* manganese(II) dicyanamide (MnC4N6) in P42/mnm, tetragonal, O_N (next to 1 C), substitution level 1/24: PBEsol (remark: not the ground state; doubtful: the cell isn't fully relaxed) substitution energy -1.11 eV
* WCrB in Pnma, orthorhombic: HSE06 DOS within ~0.4 eV of EF 0.448 states/eV per atom
* diamond-cubic Ge in Fd-3m: PBE0 (remark: doubtful: the k-points may have missed a band edge, or a crossing of bands) calculated widest DOS gap near the Fermi level EF 1.654 eV, calculated energy gap between occupied and unoccupied states 1.654 eV
* Ir2Ni5Ga in Fmmm, (110) surface, 10.4 Å film: HSE06 calculated band-gap energy 0.00 eV
* Ba3InSe4Cl in I4/mcm, tetragonal, Sn_In, substitution level 1/4: BEEF-vdW net spin magnetization integrated over the cell 1.001 μB, largest local magnetic moment (spin contribution) 0.188 μB
* MnCo2Al in Fm-3m: r²SCAN (remark: doubtful: two programs disagree under PBEsol) DOS within ~0.4 eV of EF 0.740 states/eV per atom
* WAl3 in Pmm2, orthorhombic, Vac_Al^0 (site 3 of 3), supercell of 32 atoms, under aluminum-rich conditions: PET-OMat-S (machine-learned potential) formation energy 1.94 eV
* Ir2CoGe4 in C2/m, monoclinic, (110) face, 9.8 Å thick film: r2SCAN+rVV10 DOS within ~0.2 eV of EF 0.577 states/eV per atom
* Mg2Pd5Ag4Au in Cm, monoclinic: MS-PBEl (remark: doubtful: it includes the strain energy of another functional's geometry) E_mix (ref. Mg2Pd5Au5 and Mg2Pd5Ag5, both C2/m) -4.718 meV per atom
* Pd3Cu in Pm-3m, cubic, (111) face, 11.0 Å thick film: HSE06 calculated band-gap energy 0.00 eV
* Ta3WIr4 in Pmmm, orthorhombic: BEEF-vdW DOS within ~0.4 eV of EF 0.647 states/eV per atom
* rock-salt gallium(III) phosphide, (001) face, 10.2 Å thick film: r²SCAN DOS within ~0.2 eV of EF 0.470 states/eV per atom